First-principles data

Crystal; Theory; Remark; Solute segregation energy from the preferred site in bulk gold (negative for binding) [eV]
carbon diffusion along the Σ5 (310)[001] symmetric tilt grain boundary in fcc gold; DFT (r2SCAN); this method missed its lab check; -0.88